{"formula": "orthorhombic La4Co3Ni", "sg": "Pmm2, #25", "xc": "r²SCAN", "Fermi-level DOS projected onto La 5d orbitals (per eV per La atom)": 0.63, "Fermi-level DOS projected onto La 4f orbitals (per eV per La atom)": 0.059, "Fermi-level DOS projected onto Co 3d orbitals (per eV per Co atom)": 0.40, "Fermi-level DOS projected onto Ni 3d orbitals (per eV per Ni atom)": 0.32}
{"formula": "rhombohedral Zn3SnSb3", "sg": "R-3, #148", "xc": "r2SCAN+rVV10", "reflectance (λ = 450 nm) [%]": 63, "reflectance (λ = 550 nm) [%]": 59, "reflectance (λ = 633 nm) [%]": 58, "reflectance (λ = 650 nm) [%]": 57}
{"formula": "monoclinic cesium metaniobate", "sg": "P21/c, #14", "xc": "r²SCAN", "stiffness coefficient c11 [GPa]": 106, "stiffness coefficient c12 [GPa]": 35.1, "stiffness coefficient c13 [GPa]": 33.4, "stiffness coefficient c22 [GPa]": 66.2, "stiffness coefficient c23 [GPa]": 28.6, "stiffness coefficient c33 [GPa]": 49.5}
{"formula": "triclinic AgHg(BF4)F2", "sg": "P1, #1", "xc": "r2SCAN+rVV10 shifted to the HSE06 gap", "zero-frequency electronic refractive index": 1.57, "high-frequency relative permittivity": 2.46, "real refractive index (589 nm)": 1.59, "birefringence Δn at long wavelengths": 0.137, "589 nm birefringence": 0.154, "Abbe no.": 43}